At the DFT (PBE) level, CdCl$_{4}$Hg$_{3}$S$_{8}$Sb$_{4}$ (#6) shows a conduction-band effective mass of 0.36 m₀.
According to DFT (PBE), CLaLi$_{3}$Se (#156) has a conduction-band effective mass of 0.75 m₀.